First-principles data

## CsRbZrF6 (space group P-3m1), uniaxial strain ∥ [1-100]: +1.5%, transverse dimensions constant
HSE06@PBE results
calculated minimum direct band gap: 9.530 eV

## HfRe2 (space group P63/mmc)
PBEsol results
DOS within ~0.4 eV of EF: 0.853 states/eV per atom

## Ga2NP (space group P-6m2)
LDA results
atomic volume: 18.8 Å³/atom

## cubic antiperovskite Na3OI, +2.4% (001) biaxial strain
HSE06@PBE results
calculated minimum direct band gap: 3.336 eV